Formula  Symmetry  System  Method  Remark  Result
argutite (GeO2)  -  Pt at the Ge position (PtGe), spin magnetic moments of 1 and 0 μB in charge states +1 and 0, respectively  DD-r2SCAN  such values missed their lab check  classical (Franck-Condon) emission energy for radiative electron capture at charge +1 3.30 eV; vertical optical transition energy for electron ionization at q = 0 4.80 eV; E_em for hole capture at q = 0 (vertical, if radiative) 0.20 eV; E_abs for hole photoemission to the valence band from q = +1 (vertical) 1.70 eV
sphalerite (ZnS)  -  P at the S position (PS), spin magnetic moments of 0 and 1 μB in charge states +1 and 0, respectively  hybrid DFT (HSE06)  such energies were too low in their lab check  classical (Franck-Condon) emission energy for radiative electron capture at charge +1 0.08 eV; E_abs for hole photoemission to the valence band from q = +1 (vertical) 3.30 eV
zircon-type ZrSiO4  -  vacancy on the Si sublattice (VSi), spin magnetic moments of 1 and 0 μB in charge states -3 and -4, respectively  HISS  one charge is never the lowest (negative U); such values missed their lab check  classical (Franck-Condon) emission energy for radiative electron capture at charge -3 2.07 eV; vertical optical transition energy for electron ionization at q = -4 5.68 eV; E_em for hole capture at q = -4 (vertical, if radiative) 1.73 eV; E_abs for hole photoemission to the valence band from q = -3 (vertical) 5.35 eV
Si  -  As–Te complex (AsSi–TeSi), spin magnetic moments of 1 and 0 μB in charge states +2 and +1, respectively  DD-r2SCAN  it has rearranged away from the named sites; the pair isn't bound at some charges; such values missed their lab check  classical (Franck-Condon) emission energy for radiative electron capture at charge +2 0.79 eV; E_abs for hole photoemission to the valence band from q = +2 (vertical) 0.36 eV
monoclinic HfO2  P21/c  N–N complex (NO–NO), at O sites with 4 Hf neighbors (average 2.20 Å) and 4 Hf neighbors (average 2.20 Å), spin moment 1 μB in the -1 charge state and 0 μB in the -2 charge state, with the -2 charge state in a metastable structure  DFT (r2SCAN)  one charge is never the lowest (negative U); the pair isn't bound at some charges; such energies were too low in their lab check  classical (Franck-Condon) emission energy for radiative electron capture at charge -1 2.20 eV; vertical optical transition energy for electron ionization at q = -2 4.09 eV
3C-SiC  -  Zn at the Si position (ZnSi), spin magnetic moments of 3 and 2 μB in charge states +1 and 0, respectively  hybrid DFT (HSE06)  such energies were too low in their lab check  classical (Franck-Condon) emission energy for radiative electron capture at charge +1 1.56 eV; vertical optical transition energy for electron ionization at q = 0 2.17 eV; E_em for hole capture at q = 0 (vertical, if radiative) 0.06 eV; E_abs for hole photoemission to the valence band from q = +1 (vertical) 0.67 eV
cubic BN  -  native N interstitial (N_{i}), spin magnetic moments of 1 and 0 μB in charge states 0 and -1, respectively  DFT (r2SCAN)  such energies were too low in their lab check  classical (Franck-Condon) emission energy for radiative electron capture at charge 0 1.51 eV; vertical optical transition energy for electron ionization at q = -1 2.85 eV; E_em for hole capture at q = -1 (vertical, if radiative) 2.15 eV; E_abs for hole photoemission to the valence band from q = 0 (vertical) 3.48 eV
rutile SnO2  P42/mnm  Sc on Sn's site, net spin 2 μB at charge +1 and 1 μB at charge 0  HISS  such values missed their lab check  classical (Franck-Condon) emission energy for radiative electron capture at charge +1 1.61 eV; E_abs for hole photoemission to the valence band from q = +1 (vertical) 2.44 eV
monoclinic ZrO2  P21/c  Fe at the Zr position (FeZr), spin magnetic moments of 5 and 4 μB in charge states +1 and 0, respectively  HISS  the spin is unsure; a lower electronic state was found; such values missed their lab check  classical (Franck-Condon) emission energy for radiative electron capture at charge +1 3.35 eV
monoclinic InGaZnO4  P2/m  Ga–vacancy complex (GaZn–VZn), ordered cations, spin moment of 1 μB in the 0 charge state and 0 μB in the -1 charge state  HISS  one charge is never the lowest (negative U); such values missed their lab check  classical (Franck-Condon) emission energy for radiative electron capture at charge 0 1.33 eV; vertical optical transition energy for electron ionization at q = -1 3.84 eV; E_em for hole capture at q = -1 (vertical, if radiative) 0.20 eV; E_abs for hole photoemission to the valence band from q = 0 (vertical) 2.71 eV
c-In2O3  -  Sn–vacancy complex (SnIn–VIn), In sites with 6 O ligands, mean bond length 2.18 Å, and 6 O ligands, mean bond length 2.19 Å, net spin moment 2 μB when the charge is +2 and 1 μB when it is +1  DFT (r2SCAN)  one charge would lose its carrier to a band; such energies were too low in their lab check  classical (Franck-Condon) emission energy for radiative electron capture at charge +2 1.11 eV
C  Fd-3m  B on C's site next to a vacancy of C, net spin 0 μB at charge +1 and 1 μB at charge 0  DFT (r2SCAN)  such energies were too low in their lab check  classical (Franck-Condon) emission energy for radiative electron capture at charge +1 3.78 eV; vertical optical transition energy for electron ionization at q = 0 3.99 eV; E_em for hole capture at q = 0 (vertical, if radiative) 0.37 eV; E_abs for hole photoemission to the valence band from q = +1 (vertical) 0.58 eV
beta-Si3N4  P63/m  Ti–vacancy complex (TiSi–VN), 3-fold Si-coordinated N site, mean distance 1.74 Å, total magnetic moment 0 μB for q = -1 and 1 μB for q = -2, metastable configuration for q = -1  DD-r2SCAN  such values missed their lab check  classical (Franck-Condon) emission energy for radiative electron capture at charge -1 2.08 eV; vertical optical transition energy for electron ionization at q = -2 3.35 eV; E_em for hole capture at q = -2 (vertical, if radiative) 3.60 eV; E_abs for hole photoemission to the valence band from q = -1 (vertical) 4.87 eV
monoclinic Ga2O3  -  K at the Ga position (KGa), Ga site type: 6 × O at mean 2.00 Å, spin polarization 1 μB at q = +1 and 0 μB at q = 0  DFT (r2SCAN)  the same atoms are lower as another defect; such energies were too low in their lab check  classical (Franck-Condon) emission energy for radiative electron capture at charge +1 1.55 eV
HfZrO4  Pc  oxygen divacancy (VO–VO), first O site with 2 Hf and 1 Zr neighbours (average 2.11 Å), second O site with 2 Hf and 2 Zr neighbours (average 2.19 Å), total moment 1 μB in the +3 charge state and 0 μB in the +2 state, +3 state in a metastable structure  HISS  one charge is never the lowest (negative U); the pair isn't bound at some charges; the host also self-traps holes; such values missed their lab check  E_em for hole capture at q = +2 (vertical, if radiative) 3.12 eV; E_abs for hole photoemission to the valence band from q = +3 (vertical) 5.24 eV
AlAs  -  vacancy on the Al sublattice (VAl), spin magnetic moments of 2 and 1 μB in charge states -1 and -2, respectively  DD-r2SCAN  the spin is unsure; such values missed their lab check  classical (Franck-Condon) emission energy for radiative electron capture at charge -1 0.87 eV; vertical optical transition energy for electron ionization at q = -2 1.46 eV; E_em for hole capture at q = -2 (vertical, if radiative) 0.89 eV; E_abs for hole photoemission to the valence band from q = -1 (vertical) 1.48 eV
anatase (TiO2)  -  N at the O position (NO), spin-polarized, total moment 1 μB at charge state +2 and 0 μB at charge state +1, not the lowest-energy structure but a metastable one at charge state +1  DD-r2SCAN  one charge is never the lowest (negative U); it has rearranged away from the named sites; a lower electronic state was found; the host also self-traps holes; such values missed their lab check  E_em for hole capture at q = +1 (vertical, if radiative) 1.66 eV
Si2N2O  Cmc21  C on N's site, net spin 1 μB at charge 0 and 0 μB at charge -1  DFT (r2SCAN)  such energies were too low in their lab check  classical (Franck-Condon) emission energy for radiative electron capture at charge 0 2.62 eV; vertical optical transition energy for electron ionization at q = -1 4.48 eV; E_em for hole capture at q = -1 (vertical, if radiative) 1.15 eV; E_abs for hole photoemission to the valence band from q = 0 (vertical) 3.01 eV
AlN  -  C–vacancy complex (CN–VAl), spin magnetic moments of 1 and 0 μB in charge states +3 and +2, respectively  hybrid DFT (HSE06)  it has rearranged away from the named sites; the same atoms are lower as another defect; an unsure charge correction; such energies were too low in their lab check  classical (Franck-Condon) emission energy for radiative electron capture at charge +3 3.45 eV; vertical optical transition energy for electron ionization at q = +2 5.52 eV; E_em for hole capture at q = +2 (vertical, if radiative) 0.07 eV; E_abs for hole photoemission to the valence band from q = +3 (vertical) 2.15 eV
A-type La2O3  -  C at the O position (CO), spin magnetic moments of 2 and 1 μB in charge states +2 and +1, respectively  DFT (r2SCAN)  one charge is never the lowest (negative U); the host also self-traps holes; such energies were too low in their lab check  E_em for hole capture at q = +1 (vertical, if radiative) 1.32 eV; E_abs for hole photoemission to the valence band from q = +2 (vertical) 3.24 eV
GaP  -  Cu at the Ga position (CuGa), spin magnetic moments of 2 and 1 μB in charge states 0 and -1, respectively  DFT (r2SCAN)  such energies were too low in their lab check  classical (Franck-Condon) emission energy for radiative electron capture at charge 0 1.49 eV; vertical optical transition energy for electron ionization at q = -1 1.65 eV; E_em for hole capture at q = -1 (vertical, if radiative) 0.20 eV; E_abs for hole photoemission to the valence band from q = 0 (vertical) 0.35 eV
GaN  -  B–Be complex (BGa–BeGa), spin magnetic moments of 1 and 0 μB in charge states 0 and -1, respectively  DD-r2SCAN  the pair isn't bound at some charges; such values missed their lab check  classical (Franck-Condon) emission energy for radiative electron capture at charge 0 1.40 eV; E_abs for hole photoemission to the valence band from q = 0 (vertical) 2.30 eV
MgO  Fm-3m  Ti on Mg's site, net spin 1 μB at charge +1 and 2 μB at charge 0  DFT (r2SCAN)  such energies were too low in their lab check  classical (Franck-Condon) emission energy for radiative electron capture at charge +1 0.21 eV; vertical optical transition energy for electron ionization at q = 0 2.71 eV; E_em for hole capture at q = 0 (vertical, if radiative) 2.98 eV; E_abs for hole photoemission to the valence band from q = +1 (vertical) 5.48 eV
GaAs  -  B–vacancy complex (BGa–VAs), spin-polarized, total moment 0 μB at charge state +1 and 1 μB at charge state 0, not the lowest-energy structure but a metastable one at charge state 0  hybrid DFT (HSE06)  such energies were too low in their lab check  classical (Franck-Condon) emission energy for radiative electron capture at charge +1 0.20 eV; vertical optical transition energy for electron ionization at q = 0 0.53 eV; E_em for hole capture at q = 0 (vertical, if radiative) 0.82 eV; E_abs for hole photoemission to the valence band from q = +1 (vertical) 1.15 eV